Calculated properties

crystal; symmetry; functional; result
PdCsO6I; P312; DFT-PBEsol; computed direct band gap 1.683 eV
Ir2PdGe3 (iridium palladium germanide); P4/mmm; PET-OMat-S (machine-learned potential); "elastic constant C11 207.9 GPa; elastic constant C12 111.9 GPa; elastic constant C13 124.5 GPa; elastic constant C33 192.5 GPa; elastic constant C44 -5.22 GPa"